Computed values

crystal & symmetry & method & remark & spin wave stiffness parameter Dsw [meV Å²] & exchange stiffness A [pJ/m] \\
\hline
SrZrRuO6 & P-31c & r²SCAN & - & 313 & 1.9 \\
Cs3AgMn2Cl9 & P-3m1 & r²SCAN & - & 348 & 3.2 \\
MgCoIn2 & Cmcm & r²SCAN & - & 556 & 2.9 \\
PrFe2Si2 & I4/mmm & r²SCAN & - & 436 & 11 \\
SrBiPtO6 & P312 & r²SCAN & - & 451 & 1.3 \\
AuTi2S4 & Fd-3m & r²SCAN & - & 820 & 2.2 \\
SnTaV2O8 & Cmmm & r²SCAN & - & 126 & 1.1 \\
KLi4Ag3Cl12 & Im-3 & r²SCAN & - & 62 & 0.12 \\
Sc2HfZn5 & I4/mmm & r²SCAN & - & 759 & 1.2 \\
ScCo4Ge2 & P42/mnm & r²SCAN & - & 617 & 17 \\
BiMnCr2O8 & Cmmm & r²SCAN & - & 486 & 3.1 \\
Ba3Ru2O7 & Cmmm & r²SCAN & - & 84 & 0.80 \\
Ba2CaPtO6 & Fm-3m & r²SCAN & - & 342 & 1.9 \\
TaV3Mn4 & Pmmm & r²SCAN & may be wrong, to judge by measurements & 8000 & 46 \\
Sc6AlBi2 & P-62m & r²SCAN & - & 525 & 5.5 \\
Mn2Rh2O7 & Fd-3m & r²SCAN & - & 517 & 11 \\
RuZn2 & I41/amd & r²SCAN & - & 682 & 6.3 \\
Sr3Fe2GaO9 & P-3m1 & r²SCAN & - & 248 & 4.1 \\
K3NaMn2Cl9 & P-3m1 & r²SCAN & - & 111 & 1.1 \\
Cs2AlTe3O12 & R-3m & r²SCAN & - & 543 & 0.85 \\
Na2CdRh2O6 & C2/m & r²SCAN & - & 202 & 1.2 \\
Ra2ScIrO6 & Fm-3m & r²SCAN & - & 399 & 2.3 \\
Sr2MgRuO6 & Fm-3m & r²SCAN & - & 154 & 1.0 \\
Cu2NiGeO4 & Fmm2 & r²SCAN & - & 53 & 0.46 \\